- InPt$_5$ (space group P$\bar{6}$2m, hexagonal): DFT (PBEsol) electron-phonon resistivity at 300 K 22.2 uOhm cm
- Al$_3$GaSc$_2$ (space group R$\bar{3}$m, rhombohedral): DFT (PBEsol) electron-phonon resistivity at 300 K 20.1 uOhm cm
- Ti2Au2C (space group R-3m): DFT (PBEsol) electron-phonon resistivity at 300 K 36.9 uOhm cm
- AlScGe (space group I4/mmm, tetragonal): DFT (PBEsol) electron-phonon resistivity at 300 K 25.0 uOhm cm
- CuRu$_4$Ti$_3$ (space group Pmmm, orthorhombic), on the lattice of Ti3Ru4Al: r2SCAN meta-GGA electron-phonon resistivity at 300 K 28.8 uOhm cm
- Ti2HfNbC4 (space group P4mm): r2SCAN meta-GGA electron-phonon resistivity at 300 K 20.7 uOhm cm
- Al$_3$RhCa$_2$ (space group R$\bar{3}$m, rhombohedral): r2SCAN meta-GGA electron-phonon resistivity at 300 K 20.8 uOhm cm
- SnCu$_2$La$_2$ (space group Cmmm, orthorhombic): DFT (PBEsol) electron-phonon resistivity at 300 K 71.4 uOhm cm
- NbTi$_2$C$_2$ (space group C2/c, monoclinic): DFT (PBEsol) electron-phonon resistivity at 300 K 24.4 uOhm cm
- PtLi2In (space group P4/mmm): r2SCAN meta-GGA electron-phonon resistivity at 300 K 13.5 uOhm cm
- AlGa$_2$ (space group C2/m, monoclinic): DFT (PBEsol) electron-phonon resistivity at 300 K 7.3 uOhm cm
- Hf4C2AsSe (space group P-6m2): r2SCAN meta-GGA electron-phonon resistivity at 300 K 26.8 uOhm cm